DFT results

BaAgSn [P-6m2] was studied in HSE06, where its enthalpy of formation equals -0.53 eV/atom. Within HSE06, Ta4Ti2C3 (tantalum titanium carbide) [P31m, No. 157] is found to have a calculated bandgap energy of 0.00 eV.